Calculated properties

Formula & Symmetry & Case & Theory & Remark & Result \\
\hline
Ge1 Ru1 Ti1 & P4/nmm & (0 0 1) surface plane, 12.1 Å slab & revPBE & - & electronic density of states near the Fermi level (within about 0.2 eV) 0.477 states/eV per atom \\
Al2 Ni1 Ti1 & I4/mmm & (1 0 0) surface plane, 4.3 Å slab & DFT (LDA) & doubtful: it includes the strain energy of another functional's geometry & surface energy per unit area 1.7 J/m2 \\